Simulation summary

Formula, Symmetry, Case, Theory, Remark, Surface formation energy [J/m2]
tetragonal AsLaRu2Si, I4mm, "(1 0 0) surface plane, 8.4 Å thick film", r²SCAN, -, 1.78
TaV5W6, Immm, "(001) surface, 6.5 Å film", r2SCAN+SOC, doubtful: it includes the strain energy of another functional's geometry, 3.29
orthorhombic Pu, Fddd, "(1 0 0) surface plane, 9.6 Å thick film", SevenNet-l3i5 (machine-learned potential), -, 1.17
cubic AuCaLaPd, F-43m, "(1 1 0) surface plane, 5.1 Å thick film", SevenNet-0 (machine-learned potential), -, 0.40
orthorhombic MoO8TiV2, Cmm2, "(1 0 0) surface plane, 9.7 Å thick film", GGA-PBEsol, doubtful, 0.79
tetragonal HfIn4Zr5, P4/mmm, "(1 1 0) surface plane, 4.4 Å thick film", PET-OMat-S (machine-learned potential), -, 1.20
Ag8Sb, I4/mmm, "(110) surface, 12.3 Å film", optPBE-vdW, doubtful: it includes the strain energy of another functional's geometry, 1.05
Nb8Pt, I4/mmm, "(100) surface, 9.7 Å film", r²SCAN, -, 2.97
rhombohedral Nb4W3, R-3m, "(0001) surface plane, 19.4 Å thick film", GGA-PBEsol, -, 3.43
YAgSn, P63mc, "(10-10) surface, 4.0 Å film", WC, doubtful: it includes the strain energy of another functional's geometry, 1.39
Ca2Ir2GaAl, C2/c, "(001) surface, 8.3 Å film", MACE-MPA-0 (machine-learned potential), -, 0.97
hexagonal Se4V3, P6_3/m, "(0001) surface plane, 6.6 Å thick film", vdW-DF3-opt1, doubtful: it includes the strain energy of another functional's geometry, 1.04